Computed values

With r²SCAN+rVV10 with HSE06 band edges, we obtain for Fm-3m silver bromide (100)/Fm-3m barium oxide (100), lattice match 2 a valence offset (film less substrate) of 0.0840 eV and a conduction offset (film less substrate) of -1.20 eV.

Calculations on P4/nmm bismuth oxybromide (001) on top of P-3m1 tin diselenide (0001) with r²SCAN+rVV10 yield a work of separation of 0.209 J/m², a shortest distance across of 3.62 Å and an interface dipole of -0.0149 eV.